Within LDA, a Mg3Y3AgZn2(10-10) slab [P-62m, no. 189] (19.4 Å slab) is found to have a WF of 2.64 eV.
Within PBEsol, IrIn2 [Fm-3m, no. 225] is found to have a Poisson's ratio (Hill) of 0.368, a longitudinal wave speed cL in a polycrystal of 3.883 km/s, a shear sound speed (polycrystalline) of 1.773 km/s and a Debye temperature from elastic constants of 215.4 K.